DFT results

When BaCuP₂O₇ (P-1, No. 2) is calculated with r2SCAN+U, the electric field gradient (EFG) V_zz at barium nuclei is -8.71 ×10²¹ V/m², the EFG asymmetry (Ba) is 0.33, the magnitude of the Ba quadrupole coupling constant is 49.7 MHz, the Ba NQR frequency ν_NQR (highest line) is 25.3 MHz, the electric field gradient (EFG) V_zz at copper nuclei is -18.5 ×10²¹ V/m² and the EFG asymmetry (Cu) is 0.06.